[r2SCAN] La₂Au₃Ga (Imm2): reflectance at a wavelength of 450 nm = 41 %, reflectance at a wavelength of 550 nm = 51 %, reflectance at a wavelength of 633 nm = 50 %, reflectance at a wavelength of 650 nm = 51 %
[r2SCAN] Ca₂In₆Ga (Cmmm): reflectance at a wavelength of 450 nm = 74 %, reflectance at a wavelength of 550 nm = 72 %, reflectance at a wavelength of 633 nm = 74 %, reflectance at a wavelength of 650 nm = 75 %
[r2SCAN] Hf3CuN (Cmcm): reflectance at a wavelength of 450 nm = 43 %, reflectance at a wavelength of 550 nm = 52 %, reflectance at a wavelength of 633 nm = 52 %, reflectance at a wavelength of 650 nm = 52 %
[r2SCAN] Sr₃Ag₂Au₃ (Cmcm): reflectance at a wavelength of 450 nm = 55 %, reflectance at a wavelength of 550 nm = 63 %, reflectance at a wavelength of 633 nm = 57 %, reflectance at a wavelength of 650 nm = 56 %
[r2SCAN] HfTi₂ (P6/mmm): reflectance at a wavelength of 450 nm = 55 %, reflectance at a wavelength of 550 nm = 58 %, reflectance at a wavelength of 633 nm = 60 %, reflectance at a wavelength of 650 nm = 60 %
[r2SCAN+rVV10] Sr₂Pd₃Bi₄ (Fmmm): reflectance at a wavelength of 450 nm = 50 %, reflectance at a wavelength of 550 nm = 49 %, reflectance at a wavelength of 633 nm = 50 %, reflectance at a wavelength of 650 nm = 49 %
[r2SCAN] SrAuScS₃ (P2₁/m): reflectance at a wavelength of 450 nm = 25 %, reflectance at a wavelength of 550 nm = 23 %, reflectance at a wavelength of 633 nm = 24 %, reflectance at a wavelength of 650 nm = 24 %
[r2SCAN] LaMgCuIn (F-43m): reflectance at a wavelength of 450 nm = 53 %, reflectance at a wavelength of 550 nm = 56 %, reflectance at a wavelength of 633 nm = 60 %, reflectance at a wavelength of 650 nm = 61 %
[r2SCAN] ZrAu4Ga2 (R-3m): reflectance at a wavelength of 450 nm = 53 %, reflectance at a wavelength of 550 nm = 52 %, reflectance at a wavelength of 633 nm = 59 %, reflectance at a wavelength of 650 nm = 59 %
[r2SCAN] Sr₃Si₅ (P-62m): reflectance at a wavelength of 450 nm = 46 %, reflectance at a wavelength of 550 nm = 40 %, reflectance at a wavelength of 633 nm = 37 %, reflectance at a wavelength of 650 nm = 37 %
[r2SCAN] Ca2Pd3CuSi4 (P-4m2): reflectance at a wavelength of 450 nm = 53 %, reflectance at a wavelength of 550 nm = 66 %, reflectance at a wavelength of 633 nm = 70 %, reflectance at a wavelength of 650 nm = 70 %
[r2SCAN] Ca₂Au₃P (Pmm2): reflectance at a wavelength of 450 nm = 41 %, reflectance at a wavelength of 550 nm = 35 %, reflectance at a wavelength of 633 nm = 37 %, reflectance at a wavelength of 650 nm = 39 %
[r2SCAN] Sc₈Ge₃SiTe₄ (R-3m): reflectance at a wavelength of 450 nm = 40 %, reflectance at a wavelength of 550 nm = 39 %, reflectance at a wavelength of 633 nm = 44 %, reflectance at a wavelength of 650 nm = 45 %
[r2SCAN] ScMoFe₄ (F-43m): reflectance at a wavelength of 450 nm = 60 %, reflectance at a wavelength of 550 nm = 59 %, reflectance at a wavelength of 633 nm = 66 %, reflectance at a wavelength of 650 nm = 65 %
[r2SCAN] ScHfAu₆ (Pmm2): reflectance at a wavelength of 450 nm = 42 %, reflectance at a wavelength of 550 nm = 51 %, reflectance at a wavelength of 633 nm = 54 %, reflectance at a wavelength of 650 nm = 54 %
[r2SCAN] YRh₃Ga₂ (P6/mmm): reflectance at a wavelength of 450 nm = 46 %, reflectance at a wavelength of 550 nm = 67 %, reflectance at a wavelength of 633 nm = 64 %, reflectance at a wavelength of 650 nm = 63 %